Computed values

* La2Cu3In5 (Ibam), face: (1 0 1): r²SCAN (101) surface energy (lowest-energy termination) 0.88 J/m2
* Ca3ZnO (Pm-3m): r2SCAN+rVV10 crystallographic density Dx 3.06 g/cm³, energy above the lowest-energy combination of other phases 53 meV per atom, cohesive energy (E_coh) 3.59 eV atom⁻¹, Fermi-level density of states 0.52 per eV per atom
* Sr6CaZr(BO3)6 (R-3), (3-2-12) slab: G0W0@r2SCAN, with the vacuum from r2SCAN (remark: about 1.8 eV less on a face of like energy) G0W0 electron affinity 0.52 eV, G₀W₀ ionization energy (IE) of the lowest-energy facet 7.93 eV
* BaGa4O7 (C2/c): a calculation of effective masses (r2SCAN on HSE06's structure, without spin-orbit coupling) (remark: or more) hole effective mass in the heaviest direction 50 m₀